Computed values

HISS run on Ge vacancy near the SiO2/Si0.5Ge0.5(001) interface (Si0.5Ge0.5 strained to Si), 2.0 Å into the Si0.5Ge0.5 from interface 2, at a site bonded to 1 Ge + 3 Si (remark: one site in one model; one charge is only metastable; the defect moves or rebonds away from this site; includes a wider rearrangement of the stack; not converged with the cell's size; the same calculation in HSE06 missed its lab check) finished: +2/0 CTL relative to the Si0.5Ge0.5 VBM = -0.81 eV, +1/0 CTL relative to the Si0.5Ge0.5 VBM = -1.02 eV, 0/-1 CTL relative to the Si0.5Ge0.5 VBM = 1.30 eV
HSE06 run on V_Ge near the fully strained Si0.5Ge0.5/Si(001) heterointerface, 7.7 Å into the Si0.5Ge0.5 from interface 1, at a site bonded to 3 Ge + 1 Si (remark: one site in one model; one charge is only metastable; a nearby site is lower; a lower state of another sort isn't counted; this method missed its lab check) finished: +1/0 CTL relative to the Si0.5Ge0.5 VBM = -0.39 eV, (+1/0) charge transition level below the CBM of Si0.5Ge0.5 = 1.12 eV, ε(+1/0) − E_VBM, Si = 0.13 eV, EC − Et (+1/0, Si) = 1.00 eV